Compound & Symmetry & Functional & Result \\
\hline
TiTaCuAu & P4mm & r²SCAN & imaginary part of the dielectric constant due to interband transitions at 3 eV 16; imaginary part of the dielectric constant due to interband transitions at 5 eV 9.6 \\
AsSb2Sc4Te & P2/m & r²SCAN & imaginary part of the dielectric constant due to interband transitions at 3 eV 13; imaginary part of the dielectric constant due to interband transitions at 5 eV 7.5 \\
CrFe8 & I4/mmm & r²SCAN & imaginary part of the dielectric constant due to interband transitions at 3 eV 16; imaginary part of the dielectric constant due to interband transitions at 5 eV 6.6 \\
Co2Ni2Rh & C2/m & r²SCAN & imaginary part of the dielectric constant due to interband transitions at 3 eV 15; imaginary part of the dielectric constant due to interband transitions at 5 eV 4.9 \\
Ga3Ni2Sr & Cmcm & r²SCAN & imaginary part of the dielectric constant due to interband transitions at 0.5 eV 84; imaginary part of the dielectric constant due to interband transitions at 0.75 eV 39; imaginary part of the dielectric constant due to interband transitions at 1 eV 20; imaginary part of the dielectric constant due to interband transitions at 1.25 eV 16; imaginary part of the dielectric constant due to interband transitions at 1.5 eV 16; imaginary part of the dielectric constant due to interband transitions at 2 eV 15 \\
As2Y3 & P-3m1 & r2SCAN+rVV10 & imaginary part of the dielectric constant due to interband transitions at 0.5 eV 13; imaginary part of the dielectric constant due to interband transitions at 0.75 eV 18; imaginary part of the dielectric constant due to interband transitions at 1 eV 21; imaginary part of the dielectric constant due to interband transitions at 1.25 eV 23; imaginary part of the dielectric constant due to interband transitions at 1.5 eV 13; imaginary part of the dielectric constant due to interband transitions at 2 eV 8.1 \\
Al7Zr6 & R-3m & r²SCAN & imaginary part of the dielectric constant due to interband transitions at 0.5 eV 69; imaginary part of the dielectric constant due to interband transitions at 0.75 eV 51; imaginary part of the dielectric constant due to interband transitions at 1 eV 42; imaginary part of the dielectric constant due to interband transitions at 1.25 eV 41; imaginary part of the dielectric constant due to interband transitions at 1.5 eV 35; imaginary part of the dielectric constant due to interband transitions at 2 eV 26 \\
Gd3Ni2 & C2/m & r²SCAN & imaginary part of the dielectric constant due to interband transitions at 0.5 eV 67; imaginary part of the dielectric constant due to interband transitions at 0.75 eV 50; imaginary part of the dielectric constant due to interband transitions at 1 eV 31; imaginary part of the dielectric constant due to interband transitions at 1.25 eV 24; imaginary part of the dielectric constant due to interband transitions at 1.5 eV 23; imaginary part of the dielectric constant due to interband transitions at 2 eV 18 \\
V4Mo3Ir & P4/mmm & r²SCAN & imaginary part of the dielectric constant due to interband transitions at 3 eV 26; imaginary part of the dielectric constant due to interband transitions at 5 eV 12 \\
Ir2PdRh3 & P4/mmm & r²SCAN & imaginary part of the dielectric constant due to interband transitions at 0.5 eV 256; imaginary part of the dielectric constant due to interband transitions at 0.75 eV 123; imaginary part of the dielectric constant due to interband transitions at 1 eV 72; imaginary part of the dielectric constant due to interband transitions at 1.25 eV 51; imaginary part of the dielectric constant due to interband transitions at 1.5 eV 44; imaginary part of the dielectric constant due to interband transitions at 2 eV 32 \\
Al20Ti2Y & Fd-3m & r²SCAN & imaginary part of the dielectric constant due to interband transitions at 0.5 eV 120; imaginary part of the dielectric constant due to interband transitions at 0.75 eV 140; imaginary part of the dielectric constant due to interband transitions at 1 eV 110; imaginary part of the dielectric constant due to interband transitions at 1.25 eV 72; imaginary part of the dielectric constant due to interband transitions at 1.5 eV 46; imaginary part of the dielectric constant due to interband transitions at 2 eV 29 \\
Al4Au3La2Pd & P-4m2 & r²SCAN & imaginary part of the dielectric constant due to interband transitions at 0.5 eV 78; imaginary part of the dielectric constant due to interband transitions at 0.75 eV 42; imaginary part of the dielectric constant due to interband transitions at 1 eV 35; imaginary part of the dielectric constant due to interband transitions at 1.25 eV 26; imaginary part of the dielectric constant due to interband transitions at 1.5 eV 17; imaginary part of the dielectric constant due to interband transitions at 2 eV 12 \\